Calculations on interstitial O near the a-Al2O3/a-InGaZnO4 interface (2.3 Å from interface 1 in a-InGaZnO4, bonded to 2 O for q = +2 and to 2 Ga + 1 Zn for q = -2) with TASK (remark: one site in one model; the defect moves or rebonds away from this site; not converged with the cell's size; the same calculation in HSE06 missed its lab check) yield an effective correlation energy U (charge 0) of 0.93 eV.
Calculations on tetragonal (P42/nmc) HfO2 co-doped with Al on 6.25% and Y on 6.25% of the cation sites, with compensating vacancies on 3.12% of the O sites (unstressed, disorder represented by a single Hf28Al2Y2O62 quasirandom cell) with r2SCAN+rVV10 (remark: the tetragonal cell is distorted, and is tetragonal only on average) yield a volume per cation site of 33.10 Å³.
With LAK, we obtain for LuNiGe3 in Cmmm (r2SCAN structure, axes c < a < b) a product ρλ of resistivity and mean free path (constant mean free path, along a) of 15.4 ×10⁻¹⁶ Ω m², a product ρλ of resistivity and mean free path (constant mean free path, along b) of 56.7 ×10⁻¹⁶ Ω m², a product ρλ of resistivity and mean free path (constant mean free path, along c) of 16.3 ×10⁻¹⁶ Ω m² and a product ρλ of resistivity and mean free path (constant mean free path, from the conductivity's mean over directions) of 20.9 ×10⁻¹⁶ Ω m².
With r2SCAN+rVV10, we obtain for one Ag atom on a perfect, vacancy-free 1H-WS2 ML sheet (freestanding) (relaxed adsorption geometry) (remark: this method missed its lab check) a distance from the sheet's mid-plane of 3.66 Å.
Calculations on *CF2C(O)CHC(CF2)O → *CF2C(O)CHC(CF)O + *F over Cu(111) with harmonic transition-state theory on r2SCAN+rVV10//rev-vdW-DF2 (remark: the same calculation in rev-vdW-DF2 missed its lab check on barriers) yield a log10 of the forward rate constant in s⁻¹ (200 °C) of 4.0, a log10 of the forward rate constant in s⁻¹ (300 °C) of 5.7, a log10 of the forward rate constant in s⁻¹ (400 °C) of 6.9 and a log10 of the backward rate constant in s⁻¹ (300 °C, per site at unit coverages) of 6.6.
Calculations on one Ni atom on freestanding graphene with a single C vacancy surrounded by 3 substitutional N atoms in place of its rim atoms with RPBE on r2SCAN+rVV10 geometries (remark: not checked against measurements; leaving the opening costs more) yield a barrier to pass through the sheet from where it lands of 1.19 eV.
With r²SCAN, we obtain for molecular O2 trapped interstitially in an amorphous In/Ga/Zn oxide, In:Ga:Zn = 1:1:2 (charge -1, as a superoxide ion, with O bonded to no metal, and O bonded to Zn at 2.06 Å, Ga at 2.23 Å) (remark: a learned potential made the glass) a O-O bond length of 1.330 Å, a highest harmonic wavenumber of the defect's atoms, with the host held of 1147 cm-1 and a mean Bader charge of that O of -0.41 e.
With HSE06 on r2SCAN geometries, we obtain for an In atom (bonded to 4 O; 2.60 Å from the defect) at interstitial H (charge -1; as a hydroxyl; nearest metals In at 2.6 Å, In at 2.8 Å, In at 2.8 Å, In at 2.9 Å and Ga at 3.0 Å) in amorphous In-Ga oxide (In:Ga = 3:1) (remark: such values missed their lab check, which had only other elements; a learned potential made the glass; the structure isn't a minimum in HSE06; it may ionize in a larger cell; metals trap two of the electrons, and in HSE06 such forms are almost never as stable as charge +1; includes a lasting rearrangement of the glass) a quadrupole coupling C_Q of ¹¹⁵In of -274 MHz.
With RPBE//rev-vdW-DF2, we obtain for AlCl3 adsorbed on Al/Co-terminated CoAl(110) (remark: the same calculation in rev-vdW-DF2 missed its lab check; some starts fell apart, so it may be short-lived) an adsorption energy (negative if bound) of -0.97 eV and a formation energy (against Al(s), HCl(g) and H2(g)) of -3.86 eV.
Calculations on wurtzite Al0.67Sc0.33N with Zn on 2.08% of the cation sites and Hf on 2.08% of the cation sites (stress-free, one quasi-random Al30Sc16HfZnN48 cell) with r2SCAN+rVV10 (remark: not checked against measurements) yield a lattice constant a of 3.277 Å and a lattice constant c of 4.996 Å.
Calculations on Na on Mg's site in MgAl2O4 spinel in Fd-3m with HSE06 yield a distance from the Na atom to its nearest neighbour, O (charge +1) of 2.05 Å, a displacement of the Na atom from the lattice site (charge +1) of 0.03 Å, a distance from the Na atom to its nearest neighbour, O (charge 0) of 2.06 Å, a displacement of the Na atom from the lattice site (charge 0) of 0.02 Å, a distance from the Na atom to its nearest neighbour, O (charge -1) of 2.06 Å and a displacement of the Na atom from the lattice site (charge -1) of 0.00 Å.
Calculations on Si2H6 adsorbed on α-cristobalite SiO2(101) with 4.9 Si-CH3 per nm² (intact molecule, surface coverage 0.61 nm^-2) with HSE06-D3//r2SCAN+rVV10 (remark: not checked against measurements) yield an adsorption energy (negative if bound) of -0.38 eV.
With r2SCAN+rVV10, we obtain for the reaction Si(SiH3)4(g) → Si(SiH3)3* + SiH3* (dissociative adsorption) at the two atoms of one dimer (bare Si and bare Si) on otherwise Cl-covered Si(001)-2×1 (2.36 nm² cell) a length of the new Si-Si bond in the product (shorter of two) of 2.36 Å and a length of the new Si-Si bond in the product (longer of two) of 2.37 Å.
Calculations on the gas-phase dissociative ionization e⁻ + Pt(PMe3) → Pt + PMe3⁺ + 2 e⁻ with ωB97M-V//ωB97X-D3(BJ) (remark: not checked against measurements; unsure, as CCSD(T) disagrees; includes a large, rough spin-orbit shift; a ground state's spin is unsure) yield a thermochemical threshold energy at 0 K of 10.67 eV.
Calculations on the oxygen–lanthanum neutral-atom pair in isolation (interaction energy as a fraction of the bare internuclear repulsion, lowest state identified) with scalar-relativistic r2SCAN (remark: not checked against measurements) yield a screening function (0.6 Å apart) of 0.0448 and a screening function (0.7 Å apart) of 0.0317.
With PBE0-D3(BJ), we obtain for the gas-phase reaction SiF3(OSiH3) → SiF2(OSiH3) + F a Si-F distance to the leaving ligand in the reactant of 1.570 Å, a total Wiberg-Mayer bond order to the leaving ligand of 0.68, a relaxed force constant of the bond that breaks of 592 N/m, a Bader charge on the leaving ligand in the reactant of -0.84 e and an electronic dissociation energy to unrelaxed fragments of 668 kJ/mol.